First-principles data

r2SCAN predicts that Zn3Ga2Cr12Se24 (space group I-4m2, No. 119) has a zz component of the Ga electric-field-gradient tensor in its principal axis system of -2.25 ×10²¹ V/m², a η of the EFG at Ga of 0.84, a Ga NQCC (absolute value) of 9.29 MHz and a highest NQR transition frequency for Ga of 5.16 MHz.
r2SCAN gives YMgPd (space group P-62m, No. 189) a volume-normalized absorption cross section of a small nanosphere in water (400–700 nm) of 27 μm²/μm³ and a volume-normalized absorption cross section of a small nanosphere in water (700–1350 nm) of 5.7 μm²/μm³.
r²SCAN + spin-orbit coupling predicts that NbMnNiIr (space group Pmmm, No. 47) has a magnetocrystalline anisotropy K of 2.15 MJ/m³, a MAE of 0.74 meV per magnetic atom, a magnetocrystalline anisotropy field μ₀H_A of 9.2 T, a magnetic hardness parameter √(K/(μ₀M_s²)) of 2.81, a theoretical limit of the magnetic energy product (BH)_max of 68 kJ/m³ and a spin magnetization of 0.59 T.
r²SCAN+U gives Sr4CoIr3O12 (space group P-1) a magnitude of the Co spin magnetic moment with spin-orbit coupling of 2.66 μ_B and a total spin mag. moment incl. SO coupling of 7.09 μB per formula unit.